First-principles data

rock-salt MgO with 2 Ti for Mg and 4 Li for Mg in 16 formula units, lowest arrangement found, stress-free, space group C2/m, pseudocubic axes a ≤ b ≤ c, single domain at 0 K and fixed strain by DFT (LDA) (remark: not checked against measurements; r2SCAN+rVV10 misses the rise in permittivity seen in real (Be,Mg)O films) -> dielectric constant along c between fields of ±1 MV/cm 15.3, P_ind along c (E = 1 MV/cm) 1.27 μC cm⁻², energy storage density at 1 MV/cm along c 0.64 J/cm³
h-BN, boron–nitrogen defect pair (B_N–N_B), at the measured lattice, charge -1, spin 1/2, about C1 symmetry, nucleus: N with 2 B at 1.38 to 1.45 Å and 1 N at 1.42 Å, part of the defect, 2.61 Å from the atom with the most spin by hybrid DFT (HSE06) (remark: this charge is never the stable one) -> isotropic part of the nitrogen-14 hyperfine tensor 0.14 MHz, ¹⁴N anisotropic hyperfine constant b (A∥ = a + 2b) 2.21 MHz, ¹⁴N quadrupole coupling constant e²qQ/h 5.50 MHz, EFG asymmetry parameter η 0.02, atomic spin population (Voronoi partitioning) 0.040 electrons, s contribution to the site's PAW-sphere spin magnetisation 0.001 electrons
insertion channel of the gas-phase SiF2 + BBr3 reaction leading to BBr2SiBrF2 by CCSD(T)//ωB97X-D3(BJ) -> molar reaction enthalpy ΔrH at T = 298 K -149.0 kJ/mol
m-ZrO2 (-111) slab in vacuum (P21/c, 6 cation layers), 2×1 cell with bare faces: 1 Si substituted for Zr, 89 Å² cell, dopant layer = outermost cation layer by LDA on r²SCAN+rVV10 geometries (remark: the same calculation in r2SCAN+rVV10 missed its lab check) -> segregation energy E_seg with respect to the middle of the film (negative values favor segregation) -1.364 eV per Si
HfSiO4 (I41/amd), Si on Hf's site, net spin 0 μB at charge 0 and 1 μB at charge -1 by HISS (remark: such values missed their lab check) -> vertical emission energy for radiative electron capture at charge state 0 0.14 eV, optical ionization energy (vertical) for electron detrapping from charge -1 4.87 eV, Eem for hole capture at q = -1 (vertical, if radiative) 3.33 eV, vertical photoionization energy for hole emission from charge state 0 8.06 eV
reaction Al(CH3)2Cl2* + RuCl(CO)3* → Ru(CH3)Cl(CO)3* + Al(CH3)Cl2* on the Al/Ru-terminated RuAl(110) surface by harmonic transition-state theory on optB88-vdW//rev-vdW-DF2 (remark: the same calculation in rev-vdW-DF2 missed its lab check on barriers; a bond is so stretched that an adsorbate may be little more than its pieces; the barrier may be far too high, as the path may not begin at the reactant's lowest pose; the path may not begin at the reactant's pose) -> log10 of the forward reaction rate per site in s⁻¹ at unit coverages and 200 °C -8.4, log10 of the forward reaction rate per site in s⁻¹ at unit coverages and 300 °C -4.5, log10 of the forward reaction rate per site in s⁻¹ at unit coverages and 400 °C -1.7
amorphous indium gallium oxide with an atomic In:Ga ratio of 2:1, In atom (bonded to 5 O; to 6 O without the defect; 2.35 Å from the defect) at an O vacancy holding one H (charge -1; as H on metal; the missing O was bonded to 2 In and 1 Ga; nearest metals Ga at 1.9 Å, In at 2.1 Å, In at 2.3 Å, In at 3.2 Å and Ga at 3.3 Å) by LAK on r²SCAN geometries (remark: such values missed their lab check, which had only other elements; a learned potential made the glass; metals trap two of the electrons, and in HSE06 such forms are almost never as stable as charge +1) -> ¹¹⁵In NQCC (C_Q) 187 MHz
the reaction SiClF3* → SiF3* + Cl* on Ni/Si-terminated NiSi(010) (axes b < a < c) by RPBE//rev-vdW-DF2 -> ETS − E(gas-phase reactant) 0.87 eV
HfF4 adsorbed on Si-terminated HfSi(210) (axes b < c < a) by RPBE//rev-vdW-DF2 (remark: the same calculation in rev-vdW-DF2 missed its lab check) -> binding energy to the surface (negative if bound) -1.07 eV, formation energy with Hf(s), HF(g) and H2(g) as reference states -7.51 eV
aqueous conversion of [Mo(H3SiO4)(OH)3(H2O)] (trigonal bipyramidal, triplet, ligand bound by 1 O, protonated at O ×3) to [MoO(H3SiO4)(OH)(H2O)3] (octahedral, singlet, ligand bound by 1 O, protonated at O ×3), balanced by liquid water; ligand, in any protonation state: silicate by ωB97M-V/SMD//B3LYP-D4 with no outer waters (remark: not checked against measurements) -> standard free energy change ΔG° at 25 °C 33.6 kJ/mol
clean AlN(000-1)-2×2 with Al adatoms, reaction NH2N(CH3)2(g) → NH2* + N(CH3)2* (dissociative adsorption; NH2 goes to the N rest atom and N(CH3)2 to the Al adatom) at an adatom and the nearest rest atom (bare Al and bare N), 1.00 nm² cell by rev-vdW-DF2//r²SCAN+rVV10 (remark: r2SCAN+rVV10 missed its lab check on barriers) -> forward reaction barrier from the adsorbed state 1.28 eV, ΔETS with reactants at infinite separation as reference -0.97 eV
single W-for-Si substitution in the surface plane of Ti5Si3(0001) with mixed Si/Ti termination by rev-vdW-DF2 -> signed vertical distance of W above the clean slab's top atoms -0.03 Å, W off-centering distance 0.03 Å, shortest d(W–Ti) 2.49 Å, shortest d(W–Si) 2.95 Å, q_Bader(W) -1.23 e, Δr_max (host atoms) 0.25 Å
scandium-doped zinc blende Zn0.67Mg0.33O, 4.17% of cation sites, with vacancy compensation on 2.08% of cation sites, zero pressure, one Zn29Mg16Sc2O48 SQS by DFT (r2SCAN) (remark: the same calculation in HSE06 missed its lab check) -> theoretical bandgap energy (counting any defect levels) 1.77 eV
WC (P-6m2, no. 187), structure type WC, shear plane (0001), shear direction [1-100], constant 8 GPa confining pressure, otherwise relaxed, stress and strain zeroed after hydrostatic loading by DFT (r2SCAN) -> volumetric strain at a shear strain of 15.7% 1.7 %, volumetric strain at a shear strain of 17.5% 2.1 %, volumetric strain at a shear strain of 21% 3.0 %
cubic Y2O3 (Ia-3), Ge on Y's site next to interstitial H, charge -1, spin 1/2, on the Y site with 6 O at a mean 2.28 Å, about C1 symmetry, nucleus: O with 1 H at 0.99 Å and 3 Y at 2.28 to 2.38 Å, 3.23 Å from the atom with the most spin by r²SCAN on HSE06 geometries (remark: this charge is never the stable one) -> quadrupolar coupling constant χ of oxygen-17 -6.99 MHz, atomic spin population (Voronoi partitioning) 0.041 electrons
H at an interstitial site in amorphous In-Ga-Sn oxide (In:Ga:Sn = 4:1:1 at. ratio), Δμ = 0 relative to ½H2, EF = CBM, sample 5 with 155 atoms by hybrid DFT (HSE06) (remark: a learned potential made the glass; not checked against measurements; includes a lasting rearrangement of the glass) -> formation energy of a hydroxyl with two nearby trapped electrons at the most stable site in charge state -1 0.67 eV